{"formula": "HfScAu8Zn2", "sg": "P-1", "case": "under 4.5 GPa", "xc": "HSE12s", "calculated band gap Eg [eV]": 0.00}
{"formula": "HfZr2C2", "sg": "R-3m", "case": "keeping the HfTi2C2 lattice", "xc": "r2SCAN-L", "calculated band gap Eg [eV]": 0.00}